DFT results

Q: What does DFT-r2SCAN give for Ac₂Ir₅B₄ (Fmmm)?
A: The principal component of the electric field gradient at the actinium site is -51.8 ×10²¹ V/m², the Ac-site field-gradient asymmetry parameter is 0.76, the principal component of the electric field gradient at the boron site is 0.55 ×10²¹ V/m², the B-site field-gradient asymmetry parameter is 0.65, the unsigned quadrupole coupling constant (QCC) of B is 0.541 MHz and the highest B NQR frequency is 0.289 MHz.